monoclinic HfO2 (P21/c), C on O's site, on the O site with 3 Hf neighbours at a mean 2.08 Å, net spin 1 μB at charge +3 and 0 μB at charge +2 by DFT-HSE06 (remark: it has rearranged away from the named sites; one charge is never the lowest (negative U); the spin is unsure; the host also self-traps holes; such values missed their lab check) → emission FWHM at 0 K for hole capture in charge state +2 0.56 eV